diamond cubic Si (Fd-3m), Au on Si's site next to S on Si's site, in its lowest form at each charge
functional: HSE06
remark: a charge isn't stable at this strain
change in formation energy at -2% biaxial strain in the (001) plane in the most favourable orientation (charge -1, Fermi level at the valence band top): -103 meV
change in formation energy at +2% biaxial strain in the (001) plane in the most favourable orientation (charge -1, Fermi level at the valence band top): -230 meV

amorphous oxide of Ga and Zn in the atomic ratio 1:5, Zn atom (neighbours O at 1.89, 2.00, 2.01 and 2.14 Å; nearest metal Ga at 2.97 Å; 2.6 Å from the defect) at interstitial H (charge +1; as a hydroxyl; nearest metals Zn at 2.6 Å, Zn at 2.6 Å, Zn at 2.7 Å, Zn at 3.1 Å and Ga at 3.4 Å)
functional: HSE06 on r²SCAN geometries
remark: such values missed their lab check; a learned potential made the glass; includes a lasting rearrangement of the glass; the sign means little, as η is near 1
quadrupole coupling C_Q of ⁶⁷Zn: 22.5 MHz
field-gradient asymmetry η: 0.95

glassy In$_2$O$_3$, In atom (bonded to 6 O; 3.44 Å from the defect) at an O vacancy with one H 2.8 Å away (charge -1; as H on metal; the missing O was bonded to 4 In; the metals nearest to the vacant site are In at 1.8 Å, In at 2.1 Å, In at 2.1 Å, In at 2.6 Å and In at 3.7 Å)
functional: r2SCAN
remark: not checked against measurements; a learned potential made the glass; it may ionize in a larger cell; metals trap two of the electrons, and in HSE06 such forms are almost never as stable as charge +1; without the cell's charged background, about 0.2 eV higher per unit of positive charge; with the core hole its sign may differ
initial-state In 1s binding-energy shift (relative to its element's mean in the defect-free film): 0.11 eV
initial-state In 1s binding-energy shift (relative to the same atom without the defect): 0.07 eV

the reaction Hacac* → acac* + H* on Al/Cu-terminated η2-CuAl(001) (axes b < c < a), Hacac: acetylacetone (enol), acac: acetylacetonate
functional: harmonic transition-state theory on r²SCAN+rVV10//rev-vdW-DF2
remark: the same calculation in rev-vdW-DF2 missed its lab check on barriers; the surface itself rearranges
log10 of the forward rate constant in s⁻¹ (200 °C): 5.2
log10 of the forward rate constant in s⁻¹ (300 °C): 6.6
log10 of the forward rate constant in s⁻¹ (400 °C): 7.6
log10 of the backward rate constant in s⁻¹ (300 °C, per site at unit coverages): 1.8
log10 of the reaction probability per collision from the gas (300 °C): 0.0

rhombohedral lanthanum aluminate, C interstitial defect
functional: r²SCAN with HSE06 band edges
remark: r2SCAN misplaces the host's 4f levels; a lower state may be missing; a charge may not be stable; the host's gap may be too narrow
transition level above valence band (+3/+2): 2.45 eV
transition level below conduction band (+3/+2): 2.86 eV
transition level above valence band (+2/+1): 2.95 eV
transition level below conduction band (+2/+1): 2.37 eV
transition level above valence band (+1/0): 2.96 eV
transition level below conduction band (+1/0): 2.36 eV

a-In–Ga–Zn–O with cation ratio In:Ga:Zn = 1:2:1, O atom (neighbours Ga at 1.80 Å (which has 4 O), Ga at 1.83 Å (4 O), Zn at 1.94 Å (4 O)), defect-free, quenched sample 5, 1 eV broadening, energy scale calibrated to ZnO's measured peak
functional: r²SCAN with a full core hole
remark: such values missed their lab check; a learned potential made the glass
onset of the O K-edge absorption (where the cross-section reaches 0.25 Mb): 532.57 eV
centroid of the O K-edge absorption (over 528 to 548 eV): 538.98 eV
peak energy of the O K-edge absorption (1st of 2 peaks): 535.7 eV
peak energy of the O K-edge absorption (2nd of 2 peaks): 541.3 eV

gas-phase decomposition of the Mn(CF3)(CO)4⁻ anion to CF3⁻ and neutral Mn(CO)4
functional: ωB97M-V//ωB97X-D3(BJ)
remark: not checked against measurements; far from the other functionals; a ground state's spin is unsure
dissociation energy at 0 K: 3.46 eV

clean monoclinic ZrO$_2$($\bar{1}$11) surface, C atom (bonded to 3 F and C) of intact adsorbed CF3COOH, coverage 0.75 per nm²
functional: PBEsol ΔSCF on r²SCAN+rVV10 geometries
remark: not checked against measurements; at best metastable, as a reacted form is lower; a bond of the surface opens
core-level C 1s binding-energy shift (relative to C bonded to 3 F and C in gaseous CF3COOH): -2.18 eV

HZO (P$\bar{1}$, No. 2), Re-for-Zr substitution, an ordered alloy
functional: DD-RSH-CAM
remark: spin-orbit coupling matters here, and is left out; less sure for a partly filled d or f shell
transition level above valence band (-2/-4): 5.75 eV
transition level below conduction band (-2/-4): 0.77 eV

palladium (Fm$\bar{3}$m, No. 225), Br interstitial defect, most stable site, Br next to 6 Pd, Br taken from HBr with release of H2
functional: r²SCAN+rVV10 on rescaled r²SCAN geometries
remark: not checked against measurements; run without spin, though r2SCAN would give the crystal moments; the small cell strains the interstitial, raising its energy
solution energy (without zero-point energy): 4.43 eV
solution energy (with zero-point energy from r2SCAN): 4.45 eV

zinc-blende indium antimonide, Pd interstitial defect
functional: HSE06
remark: a lower state may be missing; a further charge may be stable; this method missed its lab check
only stable charge: 0.00 e

θ-Al2O3 (C2/m), Zn migration by the interstitial mechanism, path: the lowest for long-range travel along one line, charge 0
functional: HSE06
remark: not checked against measurements
migration barrier: 0.47 eV